PBEsol run on Li3Cd in Fm-3m, cubic finished: calculated band gap Eg = 0.00 eV
LDA run on Ba2SrCaSn4O12 in I4/mmm finished: calculated band gap Eg = 1.47 eV
vdW-DF run on GaAlN2 in P3m1, (11-20) surface, 7.9 Å film (remark: doubtful: it includes the strain energy of another functional's geometry) finished: surface formation energy = 2.13 J m⁻²
MEAM (force field) run on AlFe in Pm-3m, cubic, (110) face, 10.1 Å film finished: surface formation energy = 1.67 J m⁻²
r²SCAN0 run on GeSiN2O in Cc, monoclinic finished: calculated band gap Eg = 6.53 eV
LDA run on CoNi3Si8 in Cmmm, orthorhombic, As_Si (next to 2 Co, 2 Ni and 6 Si), 1 in 16 finished: DOS near EF (about ±0.4 eV) = 0.243 states/eV per atom
MACE-MPA-0 (machine-learned potential) run on HfZrCN in R3m, rhombohedral finished: formation energy = -1.43 eV atom⁻¹
r²SCAN+SOC run on ThCr2Si2-type LaPd2As2, (100) face, 10.6 Å film finished: workfunction = 3.87 eV
rVV10 run on 3R-MoSe2 in R3m, sheet, 2 layers (remark: doubtful) finished: ionization energy = 5.15 eV
HSE06@PBE run on MgZnSi2O6 in R3, rhombohedral, Ge_Si (site 1 of 2), 1 in 8 finished: calculated widest DOS gap near the Fermi level EF = 6.562 eV, calculated gap between the highest occupied and lowest unoccupied levels = 6.562 eV
r2SCAN run on Cd3Hg2S5 in R3m, rhombohedral, Bi_S (site 1 of 5), 5% Bi (remark: doubtful: the moment doesn't fit the electron count, so bands are partly filled on this k-mesh) finished: total magnetic moment per cell = 0.778 Bohr magnetons, highest spin magnetic moment among all atomic sites = 0.165 Bohr magnetons
PBEsol run on CsCl-type thallium monoiodide, (110) face, 14.9 Å film finished: ionization energy = 5.39 eV [experiment: TlI (Cmcm): ionisation energy = 5.6 eV (p-type)]
HSE06@PBE run on Sb4Se3S3, atomically thin sheet finished: ionization energy = 5.60 eV
MACE-MPA-0 (machine-learned potential) run on In2AlPAs2 in P3m1, trigonal finished: C44 = 22.13 GPa, VRH Poisson's ratio = 0.318, Vickers hardness HV from an empirical formula = 3.895 GPa, vL (polycrystal) = 4.585 km/s, isotropic aggregate VS = 2.370 km/s, Debye temperature from elastic wave velocities = 265.4 K
PBEsol run on Li6PtPb2 in P-62m, hexagonal, Ge_Pb, 1 in 6 (remark: doubtful: the cells may differ in a second way, such as a distortion that only some of them made, so their differences needn't come from the stated change) finished: avg. dopant–NN distance (11 neighbors) = 2.834 Å
r2SCAN run on MgZn7O8 in Amm2, orthorhombic, neutral V_Zn (site 2 of 4), 32-atom cell finished: total magnetic moment per cell = 2 Bohr magnetons, highest spin magnetic moment among all atomic sites = 0.376 Bohr magnetons